According to r2SCAN ΔSCF, a Zn atom (neighbours O at 2.00, 2.01 and 2.02 Å; H at 1.67 Å; nearest metal Zn at 2.80 Å; 1.67 Å from the defect) at interstitial H (charge -1; as H on metal; nearest metals Zn at 1.7 Å, Zn at 1.7 Å, Zn at 2.5 Å, Zn at 2.7 Å and Zn at 2.8 Å) in amorphous In-Zn oxide (In:Zn = 1:3) (remark: not checked against measurements; a learned potential made the glass; usually not the lowest form at this charge; without the cell's charged background, about 0.2 eV higher per unit of positive charge) has a zinc 2p core-level binding energy minus its mean value in the film without defects of 0.01 eV.
At the harmonic transition-state theory on r2SCAN+rVV10//rev-vdW-DF2 level, the reaction Ni(iPr-dad)* → Ni(CH3CH(CH3)NCHCHNC(CH3)CH3)* + H* on Ni/Si-terminated NiSi(111) (iPr-dad: 1,4-diisopropyl-1,4-diazabutadiene) (remark: the same calculation in rev-vdW-DF2 missed its lab check on barriers; the barrier may be far too high, as the path may not begin at the reactant's lowest pose) shows a log10(k_1/s⁻¹), forward step, T = 200 °C of 3.7, a log10(k_1/s⁻¹), forward step, T = 300 °C of 5.3, a log10(k_1/s⁻¹), forward step, T = 400 °C of 6.4 and a log10 of the reverse rate constant in s⁻¹ at 300 °C, per site at unit coverages of 2.8.
At the r2SCAN ΔSCF level, an O atom (of a hydroxyl; neighbours Zn at 1.97 Å (which has 4 O), Ga at 2.18 Å (5 O), In at 2.26 Å (6 O); H at 1.009 Å; 1.01 Å from the defect) at interstitial H (charge -1; as a hydroxyl; nearest metals Ga at 2.4 Å, Zn at 2.5 Å, Zn at 2.5 Å, In at 2.5 Å and Zn at 2.6 Å) in In-Ga-Zn oxide (amorphous, 2:1:3 metal atomic ratio) (remark: a learned potential made the glass; it may ionize in a larger cell; metals trap two of the electrons, and in HSE06 such forms are almost never as stable as charge +1; includes a lasting rearrangement of the glass; without the cell's charged background, about 0.2 eV higher per unit of positive charge) shows an oxygen 1s core-level binding energy minus its mean value in the film without defects of 0.93 eV.
According to ωB97X-D3(BJ), the protonolysis reaction TaI5(g) + N2H4(g) → Ta(NH2NH)I4(g) + HI(g) has a Ta-N distance (new bond, first product) of 1.93 Å, a first-product Mayer bond order for the newly created Ta–N bond of 1.70, a first product's Hirshfeld charge on tantalum of 0.43 e, a length of the newly formed H–I bond in the second product of 1.61 Å and a second-product Mayer bond order for the newly created H–I bond of 0.99.
At the HSE06 level, O on Si's site in diamond cubic Si (space group Fd-3m) (in its lowest form at each charge) shows a donor level (+/0) above E_v of 0.03 eV, a pressure derivative of the (+1/0) level position above the valence-band maximum of -70 meV/GPa and a shift per unit pressure of the (+1/0) trap depth measured from the conduction band edge, E_C − E_T of 52 meV/GPa. As measured, Si (Fd-3m) has a defect level below the conduction band of 0.16 eV (for O, donor, deep level).
At the PBEsol Born charges level, the cell's unreacted N-H bonds (16, held in place) around the step N-H* + Hf(NMe2)4 → N-Hf(NMe2)3* + HNMe2 on β-Si3N4(0001) with NH2 and NH coverages of 6.0 and 6.0 nm⁻² (supercell cross-section 1.5 nm²) (remark: not checked against measurements; rough, from few k-points) shows a total IR absorption intensity of these bonds' stretches in the step's initial state (E-field along the surface normal) of 196 km/mol.
At the CCSD(T)//ωB97X-D3(BJ) level, dissociative electron capture by gaseous SiHF3 to give SiHF2 + F⁻ (remark: not checked against measurements) shows an E_th (thermochemical, 0 K) of 3.72 eV.
According to rev-vdW-DF2, cleavage of hydrogen from surface-bound CH3CHCHC, with CH2CHCHC and H both staying adsorbed, on C54-TiSi2(111) terminated by silicon (remark: the surface itself rearranges) has a stretched C-H bond length in the TS geometry (bond breaking) of 1.63 Å, a TS imaginary mode frequency with a frozen slab (absolute value) of 866 cm-1, a total net Bader charge of the adsorbed species in the TS geometry of -1.94 e and a ZPE difference between transition state and initial state of -0.14 eV.